* rhombohedral B2CTe in R3m, no. 160, two-dimensional crystal, 1 layer: rVV10 formation energy 0.86 eV/atom